{"compound": "HfTiCo2B6", "space_group": "C2/m", "system": "periodic 2/2 multilayer", "method": "HISS", "D(E) averaged from about 0.4 eV below to about 0.4 eV above EF [states/eV per atom]": 0.124}
{"compound": "AgAuCu2Co2Sn2", "space_group": "Pmmm", "system": "1 + 1 superlattice", "method": "r2SCAN", "D(E) averaged from about 0.4 eV below to about 0.4 eV above EF [states/eV per atom]": 0.621}
{"compound": "Ti6InSn", "space_group": "P21/m", "system": "periodic 2/2 multilayer", "method": "LDA", "D(E) averaged from about 0.4 eV below to about 0.4 eV above EF [states/eV per atom]": 1.167}
{"compound": "Sc3Zr", "space_group": "P21/m", "method": "PBEsol", "remark": "doubtful: the average over energy may be far from the value at the Fermi level itself, and can even change the other way", "D(E) averaged from about 0.4 eV below to about 0.4 eV above EF [states/eV per atom]": 1.504}
{"compound": "VW2Si3C6", "space_group": "P3m1", "method": "PBEsol", "D(E) averaged from about 0.4 eV below to about 0.4 eV above EF [states/eV per atom]": 0.411}
{"compound": "AgSb", "space_group": "Pmma", "method": "PBEsol", "D(E) averaged from about 0.4 eV below to about 0.4 eV above EF [states/eV per atom]": 0.404}
{"compound": "Mn2Co2SiGe", "space_group": "P-6m2", "system": "1 + 1 superlattice", "method": "AM05", "D(E) averaged from about 0.4 eV below to about 0.4 eV above EF [states/eV per atom]": 0.812, "spin polarization around the Fermi energy [%]": -15.11, "highest spin magnetic moment among all atomic sites [Bohr magnetons]": 2.292}
{"compound": "CuAuS2F2", "space_group": "P2/m", "system": "periodic 1/1 multilayer", "method": "HSE06+D3(BJ)", "D(E) averaged from about 0.4 eV below to about 0.4 eV above EF [states/eV per atom]": 0.369}
{"compound": "BaN2", "space_group": "C2/c", "method": "r2SCAN", "D(E) averaged from about 0.4 eV below to about 0.4 eV above EF [states/eV per atom]": 0.518}
{"compound": "ZrCuGeP", "space_group": "P4/nmm", "method": "PBEsol", "D(E) averaged from about 0.4 eV below to about 0.4 eV above EF [states/eV per atom]": 0.183}
{"compound": "Ti2W2S5Se3", "space_group": "Cm", "method": "GFN1-xTB (tight binding)", "D(E) averaged from about 0.4 eV below to about 0.4 eV above EF [states/eV per atom]": 0.678}
{"compound": "Cu3FeS4", "space_group": "P-43m", "method": "HISS", "D(E) averaged from about 0.4 eV below to about 0.4 eV above EF [states/eV per atom]": 0.341, "spin polarization around the Fermi energy [%]": 91.61, "highest spin magnetic moment among all atomic sites [Bohr magnetons]": 3.529}
{"compound": "zinc-blende CoN", "method": "HSE06", "D(E) averaged from about 0.4 eV below to about 0.4 eV above EF [states/eV per atom]": 0.610}
{"compound": "V5Cr", "space_group": "Cmmm", "method": "AM05", "D(E) averaged from about 0.4 eV below to about 0.4 eV above EF [states/eV per atom]": 1.378}
{"compound": "NbWC2", "space_group": "Pmc21", "system": "periodic 4/4 multilayer", "method": "PBEsol", "D(E) averaged from about 0.4 eV below to about 0.4 eV above EF [states/eV per atom]": 0.508}
{"compound": "ErIrGe3", "space_group": "I4mm", "method": "r2SCAN", "D(E) averaged from about 0.4 eV below to about 0.4 eV above EF [states/eV per atom]": 0.774, "spin polarization around the Fermi energy [%]": -65.87, "highest spin magnetic moment among all atomic sites [Bohr magnetons]": 2.504}
{"compound": "CaYPd4Si2P2", "space_group": "P4mm", "system": "periodic 1/1 multilayer", "method": "LAK", "remark": "doubtful: the k-mesh, or the interpolation on it, may be too coarse", "D(E) averaged from about 0.4 eV below to about 0.4 eV above EF [states/eV per atom]": 0.391}
{"compound": "LaYN2", "space_group": "P4/mmm", "system": "periodic 1/1 multilayer", "method": "r2SCAN", "D(E) averaged from about 0.4 eV below to about 0.4 eV above EF [states/eV per atom]": 0.084}
{"compound": "δ′-Ti2N", "method": "LDA", "D(E) averaged from about 0.4 eV below to about 0.4 eV above EF [states/eV per atom]": 0.499}
{"compound": "Sr2Ag4ZnGe3", "space_group": "P-4m2", "method": "HSE03", "D(E) averaged from about 0.4 eV below to about 0.4 eV above EF [states/eV per atom]": 0.398}
{"compound": "SrPt2SnSi", "space_group": "P4/nmm", "method": "r2SCAN", "remark": "doubtful: the cells may differ in a second way, such as a distortion that only some of them made, so their differences needn't come from the stated change", "D(E) averaged from about 0.4 eV below to about 0.4 eV above EF [states/eV per atom]": 0.410}
{"compound": "Pt3Au", "space_group": "Pm-3m", "method": "LDA", "remark": "doubtful", "D(E) averaged from about 0.4 eV below to about 0.4 eV above EF [states/eV per atom]": 1.178}
{"compound": "Ta3Fe", "space_group": "Cmcm", "method": "PBEsol", "D(E) averaged from about 0.4 eV below to about 0.4 eV above EF [states/eV per atom]": 0.819}
{"compound": "IrRhGe2", "space_group": "Pmc21", "system": "periodic 1/1 multilayer", "method": "r2SCAN", "D(E) averaged from about 0.4 eV below to about 0.4 eV above EF [states/eV per atom]": 0.465}
{"compound": "TiMn2B", "space_group": "Cmcm", "method": "PBEsol", "D(E) averaged from about 0.4 eV below to about 0.4 eV above EF [states/eV per atom]": 0.861, "spin polarization around the Fermi energy [%]": 2.20, "highest spin magnetic moment among all atomic sites [Bohr magnetons]": 0.223}
{"compound": "Ta6RhSb", "space_group": "Pm-3", "system": "1 + 1 superlattice", "method": "rev-vdW-DF2", "D(E) averaged from about 0.4 eV below to about 0.4 eV above EF [states/eV per atom]": 1.063}
{"compound": "VCoSiGe", "space_group": "Pmm2", "system": "periodic 1/1 multilayer", "method": "LDA", "D(E) averaged from about 0.4 eV below to about 0.4 eV above EF [states/eV per atom]": 0.813}
{"compound": "HfVFeNi", "space_group": "P4mm", "method": "MS-B86bl", "D(E) averaged from about 0.4 eV below to about 0.4 eV above EF [states/eV per atom]": 0.904}
{"compound": "HfFe2Al", "space_group": "Fm-3m", "method": "AM05", "D(E) averaged from about 0.4 eV below to about 0.4 eV above EF [states/eV per atom]": 1.016, "spin polarization around the Fermi energy [%]": -48.08, "highest spin magnetic moment among all atomic sites [Bohr magnetons]": 0.513}
{"compound": "Sc4RuCo", "space_group": "I422", "method": "HSE06", "D(E) averaged from about 0.4 eV below to about 0.4 eV above EF [states/eV per atom]": 0.706}
{"compound": "MnVFeSi", "space_group": "I-4m2", "system": "periodic 3/3 multilayer", "method": "PBEsol", "remark": "doubtful", "D(E) averaged from about 0.4 eV below to about 0.4 eV above EF [states/eV per atom]": 1.070, "spin polarization around the Fermi energy [%]": 9.61, "highest spin magnetic moment among all atomic sites [Bohr magnetons]": 2.070}
{"compound": "V4MoWMnFe", "space_group": "Pmm2", "system": "periodic 1/1 multilayer", "method": "HISS", "D(E) averaged from about 0.4 eV below to about 0.4 eV above EF [states/eV per atom]": 0.335}